Formula  Symmetry  System  Functional  Remark  Result
CdZn3S4  P-43m, No. 215  (110) facet  r²SCAN  -  surface formation energy 0.51 J/m²
Ag2CdSiTe3Se  Cm  -  r2SCAN+rVV10  -  mass density 5.76 g/cm³; energy above the convex hull of competing phases 41 meV/atom; cohesive energy E_c 3.05 eV per atom
β-Hf2O(PO4)2  -  -  r²SCAN  -  calculated E_gap 5.55 eV
VPt5  Cmmm, No. 65  -  OFR2  -  mass density 19.35 g/cm³; density of states at the Fermi level 1.20 per eV per atom
AgZnAl  Amm2, No. 38  -  r²SCAN  -  modulus of rigidity (G) 49 GPa; Young's modulus 126 GPa
PuTa2Ru3  P4/mmm  -  r²SCAN  -  average volume per atom 17.3 Å^3/atom
LiRh2As  Fm-3m  -  r²SCAN  -  magnetic moment 0.00 Bohr magnetons per atom
RbCuHfS3  Cmcm  -  r2SCAN, averaged at 300 K, over all directions  -  avg. m_h* 0.71 m_0
PrPd2In  P63/mmc, No. 194  (10-13) facet  RPBE  -  adsorption energy of intact N2 (RPBE) -0.21 eV
MgTiPt2  P4/mmm, No. 123  (110) facet  r²SCAN  -  surface formation energy 1.85 J/m²
DyNi2Si2  I4/mmm, No. 139  -  r²SCAN  -  mass density 7.59 g/cm³; energy above the convex hull of competing phases -59 meV/atom; density of states at the Fermi level 0.60 per eV per atom
PbNdO  P4/nmm  -  vdW-DF-cx  4f moments left out  magnetic moment 0.00 Bohr magnetons per atom